DFT results

With DD-r²SCANH with spin-orbit coupling, we obtain for tetragonal Al2 In1 Na1 Te4 (#97) a computed energy gap of 2.4 eV. With r²SCAN+U, we obtain for tetragonal Cu3 O4 Si1(1 0 1) surface (#121) a γ_surf of 0.8 J/m².